formula, space group, case, functional, E_surf [J m-2]
(11-20)-oriented SnSi3C2Ge2 surface, "P3m1, #156", 5.5 Å film, DFT (PBE), 0.85
(1 0 0)-oriented Sr2HfZrO6 surface, "I4/m, #87", 5.7 Å film, SevenNet-0 (machine-learned potential), 0.90